{"formula": "Pb2Zn2SeTe3", "sg": "Pmmm", "case": "on the lattice of Pb2Sn2SeTe3", "xc": "r2SCAN meta-GGA", "⟨dNN⟩ [angstrom]": 3.094, "mean distance d_avg of the 6 nearest atoms from the Zn site [angstrom]": 3.185}
{"formula": "alpha-quartz GeO2", "sg": "P3221", "case": "at 1.5 GPa", "xc": "DFT (PBEsol)", "remark": "doubtful", "⟨dNN⟩ [angstrom]": 1.750, "shortest O–neighbor distance in the first coordination shell [angstrom]": 1.750, "longest O bond length in the first coordination shell [angstrom]": 1.757}
{"formula": "Nb3HfO8", "sg": "C222", "case": "on the lattice of Nb3TiO8", "xc": "DFT (PBEsol)", "⟨dNN⟩ [angstrom]": 1.978, "mean distance d_avg of the 6 nearest atoms from the Hf site [angstrom]": 2.045}
{"formula": "PtCoB2", "sg": "I-4m2", "case": "+1.5% biaxial strain in the (001) plane, other dimensions held", "xc": "DFT (PBE)", "⟨dNN⟩ [angstrom]": 2.010, "shortest Pt–neighbor distance in the first coordination shell [angstrom]": 2.317, "longest Pt bond length in the first coordination shell [angstrom]": 2.837}